## Y5Fe2Zn (space group I4/mcm, #140)
r2SCAN results
mean Bader effective charge Q_B of Y: 1.25 e
mean Bader effective charge Q_B of Fe: -1.94 e
mean Bader effective charge Q_B of Zn: -2.36 e

## Cs4NaPa3Se8 (space group R-3m, #166)
r²SCAN+rVV10 results
mean Bader effective charge Q_B of Cs: 0.77 e
mean Bader effective charge Q_B of Na: 0.86 e
mean Bader effective charge Q_B of Pa: 2.05 e
mean Bader effective charge Q_B of Se: -1.26 e

## PdPt6Zn (space group P4/mmm, #123)
r2SCAN results
mean Bader effective charge Q_B of Pd: 0.18 e
mean Bader effective charge Q_B of Pt: -0.17 e
mean Bader effective charge Q_B of Zn: 0.82 e

## YVO3 (space group Imma, #74)
r²SCAN+U results
mean Bader effective charge Q_B of Y: 2.23 e
mean Bader effective charge Q_B of V: 1.93 e
mean Bader effective charge Q_B of O: -1.39 e

## Ag(C8H6ON4S)(PF6) (space group Cm, #8)
r²SCAN+rVV10 results
mean Bader effective charge Q_B of Ag: 0.71 e
mean Bader effective charge Q_B of C: 0.56 e
mean Bader effective charge Q_B of P: 3.99 e
mean Bader effective charge Q_B of O: -1.31 e
mean Bader effective charge Q_B of N: -1.27 e
mean Bader effective charge Q_B of H: 0.14 e

## VRh6Pt5 (space group Cmmm, #65)
r2SCAN results
mean Bader effective charge Q_B of V: 1.37 e
mean Bader effective charge Q_B of Rh: 0.03 e
mean Bader effective charge Q_B of Pt: -0.31 e

## C20H20N4O6S2 (space group P-1)
r²SCAN+rVV10 results
mean Bader effective charge Q_B of C: 0.13 e
mean Bader effective charge Q_B of H: 0.22 e
mean Bader effective charge Q_B of O: -1.41 e
mean Bader effective charge Q_B of N: -1.35 e
mean Bader effective charge Q_B of S: 3.39 e

## WAs2 (space group C2/m, #12)
r2SCAN results
mean Bader effective charge Q_B of W: 0.84 e
mean Bader effective charge Q_B of As: -0.42 e

## V2Ru3 (space group I4/mmm, #139)
r2SCAN results
mean Bader effective charge Q_B of V: 1.18 e
mean Bader effective charge Q_B of Ru: -0.79 e

## Mn13Si3 (space group P4mm, #99)
r2SCAN results
mean Bader effective charge Q_B of Mn: 0.15 e
mean Bader effective charge Q_B of Si: -0.66 e

## PtIn3 (space group Pnma, #62)
r2SCAN results
mean Bader effective charge Q_B of Pt: -1.29 e
mean Bader effective charge Q_B of In: 0.43 e

## Sr3Mg2Au3In (space group Amm2, #38)
r2SCAN results
mean Bader effective charge Q_B of Sr: 1.34 e
mean Bader effective charge Q_B of Mg: 1.27 e
mean Bader effective charge Q_B of Au: -2.05 e
mean Bader effective charge Q_B of In: -0.41 e